Computed values

With ωB97M-V//r2SCAN+rVV10, we obtain for the reaction C3H7O* + H2O → iPrOH + OH* at a full inhibitor layer of isopropanol (bound by iPrOH + OH* → C3H7O* + H2O; 5.0 per nm²) on amorphous HfO2 with 6.7 OH/nm² (1.19 nm² surface unit cell) (remark: r2SCAN+rVV10 missed its lab check on layers' densities and losses; an unconfirmed saddle; one patch of a glass that a learned potential made; the top comes before the co-reactant splits) an activation barrier from the adsorbed state of 0.79 eV and an apparent activation energy relative to the separated reactants of -0.02 eV.
Calculations on the reaction Mo(CO)6 → Mo(CO)5* + CO* at a full inhibitor layer of trimethoxy(propyl)silane (bound by Si(nPr)(OMe)3 → SiC5H13O2* + CH3O*; 1.7 per nm²) on bare TiN(100) surface (1.78 nm² surface unit cell) with rev-vdW-DF2//r2SCAN+rVV10 (remark: not checked against measurements) yield a ΔE_rxn (separated reactants → adsorbed products) of -0.18 eV.